Simulation summary

formula	symmetry	theory	result
Zr2Si (dizirconium silicide)	I4/mcm	r²SCAN	shear modulus 95 GPa; Young's modulus 230 GPa
Ba2LuNbO6	Fm-3m	r²SCAN	net moment 0.0 μB/atom
MgZnSe2	P-4m2	r2SCAN+rVV10	shear modulus 22 GPa; Young's modulus 58 GPa
SrFe2OSe2	Pmmn	r²SCAN	density 4.98 g/cm³; energy above competing phases 28 meV/atom; cohesive energy 4.55 eV/atom